First-principles data

Calculations on an ordered monolayer of the amine C6H7N (R-NH2 → RNH2*, R = phenyl) on bare (10-10) surface of AlN (surface density 3.24 molecules per nm², 1 in each cell) with rev-vdW-DF2 (remark: not checked against measurements; protons moved, so the layer isn't quite the equation's product) yield a per-molecule reaction energy ΔE_r (from the uncoated surface and gaseous reactant, ΔE_r < 0 favorable) of -3.14 eV and an energy change per unit area on reaction of the gas with the uncoated surface (negative if energy is released) of -10.2 eV/nm².

Calculations on an ordered monolayer of the alcohol C4H10O (R-OH → RO* + ½ H2, R = butyl) on Ni(111) (clean surface) (surface density 4.81 molecules per nm², 1 in each cell) with optB88-vdW on rev-vdW-DF2 geometries (remark: not checked against measurements) yield a per-molecule reaction energy ΔE_r (from the uncoated surface and gaseous reactant, ΔE_r < 0 favorable) of -1.02 eV.